Calculated properties

Calculations on Fe7Si4O16 [P21/c, #14] with DFT (r2SCAN) yield a total magnetic moment per atom of 0.00 μB/atom. With DFT (LDA), we obtain for MgGa2GeN4 [I-42m, #121] a total magnetic moment per atom of 0.00 μB/atom. Calculations on the bismuth nickel vanadium oxide Bi16Ni7VO48 [C2/m, #12] with r2SCAN+U (remark: the magnetic order is undecided) yield a total magnetic moment per atom of 0.04 μB/atom. Calculations on TlScO2 [Pmmn] with rev-vdW-DF2 yield a total magnetic moment per atom of 0.00 μB/atom. Calculations on the Ta-W compound TaW7 [P4/mmm, #123] with DFT (r2SCAN) yield a total magnetic moment per atom of 0.00 μB/atom. Calculations on ScGeSe [P4/nmm, #129] with r2SCAN+rVV10 yield a total magnetic moment per atom of 0.00 μB/atom. Calculations on KNH2 [P21/m, #11] with r2SCAN+rVV10 yield a total magnetic moment per atom of 0.00 μB/atom. Calculations on Ag2BeSiS4 [Pc, #7] with r2SCAN+rVV10 yield a total magnetic moment per atom of 0.00 μB/atom. With DFT (r2SCAN), we obtain for the Ho-Ga compound HoGa3 [P63/mmc, #194] (remark: 4f moments left out) a total magnetic moment per atom of 0.00 μB/atom. Calculations on CaZr(BO3)2 [R-3, #148] with PBE0 yield a total magnetic moment per atom of 0.00 μB/atom. With r2SCAN+rVV10, we obtain for the Ta-Ni compound TaNi5 [Cmmm, #65] a total magnetic moment per atom of 0.00 μB/atom. Calculations on Sr2Ga6O11 [Pnnm] with hybrid DFT (HSE06) yield a total magnetic moment per atom of 0.00 μB/atom. Calculations on the Ta-V-Ni compound TaVNi [Amm2, #38] with DFT (r2SCAN) yield a total magnetic moment per atom of 0.00 μB/atom. With DFT (r2SCAN), we obtain for the praseodymium dysprosium indium oxide Pr17Dy6InO36 [P1, #1] (remark: 4f moments left out) a total magnetic moment per atom of 0.00 μB/atom. Calculations on quadruple perovskite TmCu3Mn4O12 [Im-3] with DFT (r2SCAN) (remark: 4f moments left out) yield a total magnetic moment per atom of 0.50 μB/atom. Calculations on the strontium zinc oxide SrZn2O3 [Pmn21, #31] with DFT (r2SCAN) yield a total magnetic moment per atom of 0.00 μB/atom. Calculations on the calcium chromium oxide Ca5Cr3O12 [Pnma, #62] with DFT (r2SCAN) yield a total magnetic moment per atom of 0.20 μB/atom. With hybrid DFT (HSE06), we obtain for BaSO4 [Pnma, #62] a total magnetic moment per atom of 0.00 μB/atom. With r2SCAN+rVV10, we obtain for the barium actinium telluride BaAc5Te8 [I-4, #82] a total magnetic moment per atom of 0.00 μB/atom. Calculations on the Ni-Rh-Al compound Ni3RhAl4 [P4/mmm, #123] with DFT (r2SCAN) yield a total magnetic moment per atom of 0.00 μB/atom. With r2SCAN+D4, we obtain for the platinum boride PtB [R-3m, #166] a total magnetic moment per atom of 0.00 μB/atom. Calculations on the Ni-Au-In compound NiAuIn2 [Fm-3m, #225] with DFT (r2SCAN) yield a total magnetic moment per atom of 0.00 μB/atom. Calculations on the titanium vanadium oxide TiV2O4 [C2/m, #12] with r2SCAN+U yield a total magnetic moment per atom of 0.00 μB/atom. With DFT (r2SCAN), we obtain for the scandium tantalum nitride Sc3TaN4 [Pm-3m, #221] a total magnetic moment per atom of 0.00 μB/atom. With r2SCAN+rVV10, we obtain for the barium lanthanum aluminum oxide BaLaAlO4 [P212121, #19] a total magnetic moment per atom of 0.00 μB/atom. With DFT (r2SCAN), we obtain for Li2SnN2 [I-42d] a total magnetic moment per atom of 0.00 μB/atom. With r2SCAN+rVV10, we obtain for the Ni-Ag-Sn compound NiAgSn2 [P-3m1, #164] a total magnetic moment per atom of 0.00 μB/atom. With DFT (r2SCAN), we obtain for the zirconium titanium tin oxide Zr12TiSn3O32 [I-43m, #217] a total magnetic moment per atom of 0.00 μB/atom. With r2SCAN+rVV10, we obtain for the scandium niobium antimonide ScNbSb [I4/mmm, #139] a total magnetic moment per atom of 0.00 μB/atom. With hybrid DFT (HSE06), we obtain for the magnesium manganese oxide MgMn5O8 [I-4m2, #119] (remark: the magnetic order is undecided) a total magnetic moment per atom of 0.36 μB/atom. With r2SCAN+D4, we obtain for HfTeSe [P3m1, #156] a total magnetic moment per atom of 0.00 μB/atom. Calculations on the lanthanum titanium oxide La4Ti3O12 [R-3, #148] with DFT (PBEsol) yield a total magnetic moment per atom of 0.00 μB/atom.